Task: estimate the DD-PBE0 on HSE06 geometries result for a silicon-on-lanthanum substitution neighboring hydrogen at an interstitial site (Si_{La}–H_{i}) in A-La2O3 (charge +1, spin 1/2, about C1 symmetry, nucleus: La with 7 O at 2.33 to 2.80 Å and 1 H at 2.79 Å, with the most spin) (remark: hardly checked against measurements for such a metal; this charge is never the stable one; probably depends on the cell's size; the orbital term is left out, and may be large; the isotropic part lacks core polarization).
Answer: ¹³⁹La isotropic hyperfine coupling constant 61.5 MHz and anisotropic ¹³⁹La hyperfine coupling constant b (A∥ = a + 2b) 12.8 MHz